Relaxed structures from a DFT study of a recoiling Hf atom in HfO2; monoclinic baddeleyite structure, axes a < b < c, β = 99°, bonded to 7 O, 192-atom cell at 0 K, away from that neighbour, 16° from pointing at a bonded neighbour, 68° from the c axis, on a line that passes 0.6 Å from the O atom 2.1 Å ahead

They can include metastable forms, forms that only their symmetry keeps from distorting, and reference structures, such as a clean host or a free molecule. Many lattices were held, and may come from another functional. Learned potentials proposed many of the starting structures, and made any amorphous part.

A supercell after a recoil (64 Hf and 128 O atoms), relaxed in r2SCAN:
192
Lattice="8.4685 0 10.3744 6.806 -5.1587 -10.4056 10.183 10.3175 -0.0208" pbc="T T T"
Hf 15.582 4.88 -9.393
Hf 10.476 -0.422 -9.224
Hf 12.638 2.222 -8.779
Hf 7.581 -3.059 -8.704
O 9.329 -1.942 -8.607
O 14.356 3.364 -8.557
O 5.817 -3.946 -8.037
O 16.839 3.839 -7.946
O 11.116 1.058 -7.8
O 11.602 -1.443 -7.643
Hf 15.537 2.841 -7.049
O 8.238 -3.478 -6.882
O 13.387 1.59 -6.77
Hf 9.927 -2.608 -6.674
Hf 12.138 -0.067 -6.221
O 8.898 -0.96 -5.983
O 19.136 4.109 -5.969
O 13.89 -1.098 -5.926
O 13.898 3.999 -5.932
O 15.672 1.007 -5.425
O 10.639 -4.011 -5.224
O 10.614 1.136 -5.192
O 15.595 6.404 -5.15
O 6.126 -1.493 -5.044
O 11.161 -1.507 -5.014
O 11.122 3.611 -4.999
Hf 14.071 2.182 -4.918
O 15.928 3.365 -4.939
O 7.832 0.638 -4.278
O 12.907 0.686 -4.304
O 12.942 5.79 -4.311
Hf 19.588 4.792 -4.183
Hf 14.732 -0.589 -4.06
Hf 4.53 -0.439 -4.075
Hf 9.542 -0.441 -4.056
Hf 9.529 4.795 -4.073
Hf 14.784 4.969 -4.078
O 17.894 5.69 -3.956
Hf 6.707 -2.993 -3.626
Hf 11.752 -3.015 -3.617
Hf 6.692 2.177 -3.628
Hf 16.966 2.153 -3.594
Hf 11.802 7.35 -3.636
Hf 11.488 2.185 -3.478
O 8.457 -1.985 -3.388
O 3.35 -1.936 -3.352
O 8.437 3.219 -3.364
O 18.638 3.151 -3.367
O 13.383 3.256 -3.39
O 13.495 -1.925 -3.341
O 15.133 1.197 -2.947
O 5.127 1.072 -2.656
O 10.236 6.217 -2.681
O 10.226 -4.082 -2.627
O 10.091 1.026 -2.583
O 15.313 6.267 -2.583
O 5.64 -1.413 -2.438
O 10.736 -1.428 -2.434
O 15.833 -1.385 -2.441
O 10.655 3.713 -2.391
O 20.875 3.699 -2.433
O 15.752 3.76 -2.422
O 12.546 -3.646 -1.747
O 12.467 1.531 -1.745
O 17.516 1.547 -1.696
O 7.366 1.602 -1.683
O 12.51 6.734 -1.7
O 17.538 6.835 -1.583
Hf 14.248 -2.568 -1.465
Hf 14.24 2.606 -1.461
Hf 19.34 2.617 -1.454
Hf 14.264 7.785 -1.458
Hf 9.144 -2.565 -1.446
Hf 9.071 2.615 -1.39
Hf 21.514 5.189 -1.074
Hf 6.272 0.019 -1.022
Hf 11.345 -0.003 -0.993
Hf 11.368 5.193 -1.037
Hf 16.463 5.214 -1.027
Hf 16.497 -0.052 -0.941
O 13.063 -1.074 -0.754
O 2.96 -0.981 -0.793
O 18.24 -1.008 -0.779
O 8.047 -0.948 -0.806
O 13.072 4.094 -0.793
O 23.243 4.11 -0.832
O 18.191 4.152 -0.798
O 7.96 4.157 -0.737
O 14.921 -4.052 -0.166
O 14.907 1.124 -0.137
O 9.81 6.3 -0.109
O 19.939 6.291 -0.061
O 4.714 1.157 -0.039
O 9.792 1.155 -0.028
O 19.968 1.166 -0.031
O 14.867 6.303 -0.043
O 10.338 8.789 0.008
O 15.379 -1.551 0.159
O 5.232 -1.508 0.165
O 10.289 -1.525 0.169
O 10.27 3.649 0.175
O 15.377 3.622 0.158
O 20.478 3.64 0.177
O 5.236 3.657 0.181
O 22.267 5.862 0.782
O 1.901 0.611 0.882
O 17.176 0.606 0.923
O 7.008 0.661 0.888
O 12.118 0.695 0.854
O 12.1 5.765 0.855
O 17.136 5.753 0.922
O 7.015 5.894 0.928
Hf 3.651 -0.379 1.143
Hf 8.72 -0.4 1.137
Hf 13.815 -0.436 1.136
Hf 13.846 4.747 1.131
Hf 8.726 4.784 1.127
Hf 18.894 4.769 1.132
Hf 11.045 7.381 1.422
Hf 10.941 -2.986 1.581
Hf 5.848 2.171 1.59
Hf 10.945 2.179 1.566
Hf 16.031 2.174 1.559
Hf 16.006 7.338 1.568
O 12.772 8.33 1.735
O 7.578 -1.951 1.798
O 12.663 3.247 1.827
O 17.781 3.191 1.804
O 7.571 3.261 1.837
O 12.588 -1.848 1.853
O 9.411 6.315 2.434
O 9.378 1.076 2.534
O 14.459 1.079 2.501
O 14.464 6.186 2.541
O 19.537 6.213 2.535
O 4.275 1.06 2.564
O 14.958 -1.395 2.737
O 14.983 8.887 2.74
O 9.855 -1.435 2.753
O 14.977 3.711 2.752
O 20.041 3.721 2.775
O 9.853 3.771 2.758
O 21.858 6.647 3.44
O 11.615 6.761 3.441
O 6.586 1.534 3.464
O 11.675 1.544 3.464
O 16.735 1.584 3.488
O 16.738 6.731 3.481
Hf 13.467 -2.625 3.707
Hf 8.3 2.575 3.714
Hf 13.406 2.597 3.712
Hf 18.455 2.609 3.738
Hf 13.383 7.822 3.745
Hf 18.473 7.773 3.703
Hf 15.595 0.017 4.148
Hf 10.56 5.189 4.118
Hf 5.395 0.017 4.198
Hf 10.546 -0.008 4.152
Hf 15.57 5.21 4.15
Hf 20.671 5.2 4.157
O 12.245 -1.084 4.433
O 7.166 -1.004 4.402
O 12.243 4.128 4.41
O 17.326 4.166 4.391
O 8.977 1.114 5.114
O 14.032 1.147 5.115
O 13.986 6.312 5.149
O 19.117 6.293 5.114
O 9.457 -1.536 5.333
O 14.529 3.649 5.348
O 9.446 3.582 5.355
O 14.646 8.798 5.351
O 11.275 0.641 6.059
O 6.181 0.7 6.06
O 11.184 5.767 6.058
O 16.285 5.817 6.066
Hf 7.885 -0.389 6.295
Hf 12.982 4.763 6.327
Hf 10.144 2.133 6.747
Hf 15.133 7.384 6.76
O 11.83 3.245 7.015
O 16.904 8.393 6.978
O 8.551 1.094 7.694
O 13.555 6.215 7.763
O 14.122 3.748 7.946
O 19.211 8.9 7.866
O 10.837 1.582 8.662
O 15.891 6.707 8.658
Hf 12.579 2.606 8.918
Hf 17.624 7.781 8.863
Hf 9.688 0.029 9.314
Hf 14.713 5.227 9.37
